formula  symmetry  method  result
triclinic C₁₂H₁₉N₃O₂  P1̄  r²SCAN+rVV10  electrons per atom (filled shells, C 2p) 2.7; band centre from the valence band top (filled shells, C 2p) -4.75 eV; electrons per atom (filled shells, H 1s) 0.6; band centre from the valence band top (filled shells, H 1s) -4.60 eV; electrons per atom (filled shells, O 2p) 4.6; band centre from the valence band top (filled shells, O 2p) -3.23 eV
monoclinic Pd₂CuGa₈  C2/m  r2SCAN  electrons per atom (filled shells, Ga 4p) 2.0; band centre from the Fermi level (filled shells, Ga 4p) -4.13 eV
trigonal Ba₃Fe₂RuO₉  P3̄m1  r²SCAN+U  electrons per atom (filled shells, O 2p) 5.1; band centre from the Fermi level (filled shells, O 2p) -2.50 eV
triclinic H₁₄SiC₄N₂F₆  P1̄  r²SCAN+rVV10  electrons per atom (filled shells, C 2p) 3.1; band centre from the valence band top (filled shells, C 2p) -2.69 eV; electrons per atom (filled shells, F 2p) 5.7; band centre from the valence band top (filled shells, F 2p) -1.78 eV
rhombohedral FeV₆Sb₃O₂₄  R3  r²SCAN+U  electrons per atom (filled shells, Fe 3d) 5.5; band centre from the valence band top (filled shells, Fe 3d) -5.40 eV; electrons per atom (filled shells, V 3d) 2.9; band centre from the valence band top (filled shells, V 3d) -3.04 eV; electrons per atom (filled shells, Sb 5s) 0.6; band centre from the valence band top (filled shells, Sb 5s) -7.92 eV
monoclinic ZnSe₂O₅ (zinc diselenite)  C2/c  r2SCAN  electrons per atom (filled shells, Zn 3d) 10; band centre from the valence band top (filled shells, Zn 3d) -4.26 eV; electrons per atom (filled shells, Se 4p) 2.0; band centre from the valence band top (filled shells, Se 4p) -4.96 eV; electrons per atom (filled shells, O 2p) 4.8; band centre from the valence band top (filled shells, O 2p) -2.98 eV
monoclinic ordered Sr₀.₂Ca₀.₈O  C2/m  r2SCAN  electrons per atom (filled shells, O 2p) 5.4; band centre from the valence band top (filled shells, O 2p) -1.00 eV
monoclinic Sc₃Pt₂Si₄  C2/m  r2SCAN  electrons per atom (filled shells, Sc 3d) 1.9; band centre from the Fermi level (filled shells, Sc 3d) -2.41 eV; electrons per atom (filled shells, Pt 5d) 9.0; band centre from the Fermi level (filled shells, Pt 5d) -4.49 eV; electrons per atom (filled shells, Si 3p) 3.1; band centre from the Fermi level (filled shells, Si 3p) -3.94 eV